{"compound": "BaLaNO", "space_group": "Pca21", "method": "HSE06+SOC", "calculated widest gap near the Fermi level [eV]": 2.066, "calculated gap between filled and empty levels [eV]": 2.066}
{"compound": "TiSi5C6", "space_group": "R3, No. 146", "system": "neutral missing C atom (VC) (site 1 of 4), pure-element reservoirs, 48-atom supercell", "method": "HSE06", "formation energy [eV]": 2.7}
{"compound": "Rh2Sn", "space_group": "Pnma, No. 62", "method": "HSE06", "formation energy [eV per atom]": -0.6}
{"compound": "Ti2ZnSb3", "space_group": "P-4m2, No. 115", "system": "In substituting for Zn (InZn), substituted fraction x = 1/4", "method": "r2SCAN+SOC", "density of states within about 0.4 eV of the Fermi level [states/eV per atom]": 0.599}